| formula | theory | remark | result |
|---|---|---|---|
| interface between CoAl(110) and Al-terminated 312 MAX-structured Ti3AlC2(0001) | r²SCAN+rVV10 | - | W_sep 3.56 J/m^2; work of adhesion (limited to the metal's work of cohesion) 3.56 J/m^2; Young–Dupré contact angle 71 deg; interfacial distance 2.11 Å |
| interface between Sc(0001) and ζ-Fe2N-structured V2C(110) | r²SCAN+rVV10 | - | W_sep 3.69 J/m^2; work of adhesion (limited to the metal's work of cohesion) 3.00 J/m^2; Young–Dupré contact angle 0 deg; interfacial distance 1.72 Å |
| interface between Au(111) and rock salt-structured SrO(001) | r²SCAN+rVV10 | this method failed a lab check: a work of adhesion's change between two substrates | W_sep 0.86 J/m^2; work of adhesion (limited to the metal's work of cohesion) 0.86 J/m^2; Young–Dupré contact angle 107 deg |
| Cu15Si4(100)/TaNi2(001) stack | r²SCAN+rVV10 | - | W_sep 3.88 J/m^2; minimum distance across the interface d_min 2.15 Å; contact potential difference -0.47 eV |
| Fe2B(101)/Pt3Te4(0001) stack | r²SCAN+rVV10 | - | W_sep 1.48 J/m^2; minimum distance across the interface d_min 2.50 Å; contact potential difference -0.55 eV |
| TiTe2(0001)/MnF2(100) stack | r²SCAN+rVV10 | this method failed a lab check: work of separation | W_sep 0.28 J/m^2 |
| AgGaTe2(103)/MoSe2(0001) stack | r²SCAN+rVV10 | - | W_sep 0.23 J/m^2; minimum distance across the interface d_min 2.87 Å; interfacial dipole 0.24 eV |
| interface between Rh(111) and berlinite-structured GaPO4(01−12) | r²SCAN+rVV10 | this method failed a lab check: a work of adhesion's change between two substrates | W_sep 1.13 J/m^2; work of adhesion (limited to the metal's work of cohesion) 1.13 J/m^2; Young–Dupré contact angle 125 deg |
| ZrIr3(111)/PrHg(111) stack | r²SCAN+rVV10 | - | W_sep 3.37 J/m^2; minimum distance across the interface d_min 2.80 Å; contact potential difference 1.17 eV |
| I4/mmm Ba2PbO4(110) on I41/amd YPO4(100) | r²SCAN+rVV10 | - | W_sep 1.31 J/m^2; minimum distance across the interface d_min 2.11 Å; interfacial dipole -0.58 eV |
| Ru(0001)/cubic ZrO2(111) stack | r²SCAN+rVV10 | this method failed a lab check: work of separation | W_sep 1.49 J/m^2 |
| V2C(010)/BP(110) stack | r²SCAN+rVV10 | this method failed a lab check: work of separation | W_sep 3.52 J/m^2 |
| PtAl(100)/ZnWO4(010) stack | r²SCAN+rVV10 | this method failed a lab check: work of separation | W_sep 1.39 J/m^2 |
| Si(100)/PtGeSe(010) stack | r²SCAN+rVV10 | - | W_sep 1.83 J/m^2; minimum distance across the interface d_min 2.32 Å; interfacial dipole -0.32 eV |
| HfN(100)/Cs(100) stack | r²SCAN+rVV10 | - | W_sep 0.37 J/m^2; minimum distance across the interface d_min 3.39 Å; contact potential difference 0.35 eV |
| Pm-3m TmTl(111) on P-3m1 Pr2O2Se(0001) | r²SCAN+rVV10 | this method failed a lab check: work of separation | W_sep 1.37 J/m^2 |